DFT results

| Compound | Symmetry | Case | Functional | Remark | Result |
|---|---|---|---|---|---|
| wurtzite ZnO | P63mc | Be migration by the interstitial mechanism, path: the lowest for long-range travel within one plane, charge +2 | PBEsol | not checked against measurements | migration barrier 0.65 eV; migration volume (positive if pressure raises the barrier) -2.8 Å³; slope of the migration barrier with tensile biaxial strain in the (001) plane -13 meV/%; slope of the migration barrier with tensile strain under uniaxial stress along [100] (minimum over orientations) -27 meV/%; slope of the migration barrier with tensile strain under uniaxial stress along [100] (maximum over orientations) 8 meV/% |
| Cu | Fm-3m, no. 225 | B_i–B_i defect pair, 108-atom host supercell | r2SCAN | not checked against measurements; the lone B has another site of nearly the same energy; the interaction reaches far, so further shells and periodic images may matter | binding energy (of the most stable configuration found, positive if they attract) 0.363 eV |